DFT results

Ti3V2CN4 (R3m) by PET-MAD-S 1.6 (machine-learned potential) -> E_f -1.53 eV per atom